{"formula": "a-InGaZnO (In:Ga:Zn = 1:2:1)", "case": "O atom (bonded to 1 In and 2 Ga; 2.97 Å from the defect) at an O vacancy (charge 0; the missing O was bonded to 1 In and 2 Ga; nearest metals Ga at 1.4 Å, In at 1.7 Å, Ga at 2.9 Å, Zn at 3.3 Å and Ga at 3.4 Å)", "xc": "HSE06 on r2SCAN geometries", "remark": "such values missed their lab check; a learned potential made the glass", "¹⁷O quadrupole coupling C_Q (eQV_zz/h) [MHz]": 5.52}
{"formula": "Cl:Si(001)-2×1", "case": "reaction AsH3(g) + Cl* → AsH2* + HCl(g) (exchange with a surface group; the two bonds swap partners) at a surface Ge atom next to Si, 2.36 nm² cell", "xc": "rev-vdW-DF2//r2SCAN+rVV10", "remark": "not checked against measurements", "reactant Ead (negative for exothermic adsorption) [eV]": -0.14, "energy of reaction ΔEr (reactants and products both separated) [eV]": -0.02, "reaction energy from isolated reactants to adsorbed products (before desorption) [eV]": 0.15}
{"formula": "methylated amorphous SiO2 (a model of SiOCH), with 2.8 Si-CH3 and 1.4 OH per nm²", "case": "RuO4 adsorbed, 1.45 nm² cell, gas at 10 Pa", "xc": "transition-state theory on HSE06-D3(BJ)//r2SCAN+rVV10", "remark": "not checked against measurements; a lower, reacted state exists; one patch of a glass that a learned potential made; the slab may have a lower form", "log10 of the equilibrium fractional coverage of the molecular (non-dissociated) precursor state at 250 °C, ignoring its reactions": -5.5}
{"formula": "polar orthorhombic (Pca21) HfO2 with Ga on 12.5% of the cation sites and Ta on 12.5% of the cation sites", "case": "stress-free, one quasi-random Hf24Ga4Ta4O64 cell", "xc": "DFT-r2SCAN", "remark": "the polar phase is strongly distorted", "average clamped static dielectric constant": 31.6, "κ along the long axis a (static, fixed strain)": 18.5, "static dielectric constant along b at fixed strain": 35.0, "polar-axis (c) static dielectric constant, strain-clamped": 41.3}
{"formula": "bare C54 TiSi2(001) surface", "case": "reaction EtOH → OEt* + H* (by O-H scission; EtOH = ethanol), 1.57 nm² cell, gas at 10 Pa", "xc": "transition-state theory on r2SCAN+rVV10", "remark": "this method missed its lab check on sticking probabilities; other bonds change too; the slab has a lower form", "log10 of the reverse rate constant in s⁻¹ at 250 °C": 1.4}
{"formula": "Ruddlesden-Popper phase Ba3Ti2O7", "case": "(001) film at -2% biaxial strain, space group I4/mmm, the ideal Ruddlesden-Popper cell's axes a ≤ b, single domain at 0 K and fixed strain", "xc": "r2SCAN+rVV10 with PBEsol's Born charges and ε∞", "remark": "this method missed its lab check", "smallest principal component of the static permittivity tensor": 34.9, "intermediate principal static dielectric constant": 286, "max. principal static k-value": 296}
{"formula": "heavily arsenic-doped 4H-SiC (P6_3mc) with 1.56% silicon-site substitution (7.6×10²⁰ cm⁻³)", "case": "periodic array of neutral dopants, site beside 4 C (quasi-cubic), at the undoped r2SCAN lattice, site symmetry 3m, no spin-orbit coupling", "xc": "LAK on r2SCAN geometries", "remark": "the same calculation in HSE06 missed its lab check; another form is close in energy, and other methods may prefer it", "Fermi energy EF above the valence-band maximum (VBM) [eV]": 3.233, "optical m* for n-type carriers [mₑ]": 0.461, "bare plasma energy [eV]": 1.50}
{"formula": "gaseous Os(OH)2", "case": "name: dihydroxoosmium", "xc": "ωB97M-V//ωB97X-D3(BJ)", "remark": "not checked against measurements", "E(neutral) − E(anion) at the anion's equilibrium geometry [eV]": 2.16}
{"formula": "gaseous GeCl3(NHMe)", "case": "name: trichloro(methylamino)germane", "xc": "binary-encounter-Bethe (BEB) theory on Hartree-Fock orbitals with an ωB97M-V threshold", "remark": "not checked against measurements", "peak electron-impact TICS [Å²]": 16.4, "energy of the electron-impact ionisation cross-section maximum [eV]": 74}
{"formula": "bare Mo(110)", "case": "reaction Mo(PhEt)2 → C16H19Mo* + H* (by C-H scission; Mo(PhEt)2 = bis(ethylbenzene)molybdenum) at a full inhibitor layer of 3-hexyne (bound by hexyne → C6H9* + ½ H2; 3.3 per nm²), 1.54 nm² cell", "xc": "r2SCAN+rVV10", "remark": "not checked against measurements", "ΔE‡ (from the adsorbed state) [eV]": 2.17}
{"formula": "L12 Ni3Sn", "sg": "Pm-3m", "case": "r2SCAN structure", "xc": "LAK", "ρ₀ × λ, isotropic constant electron mean free path [×10⁻¹⁶ Ω m²]": 28.1}
{"formula": "reaction ZrCl4* + Si* → ZrCl3* + SiCl* on Si-terminated ZrSi2(021) (axes c < a < b)", "xc": "RPBE//rev-vdW-DF2", "energy barrier measured from the isolated adsorbed reactants [eV]": 0.57}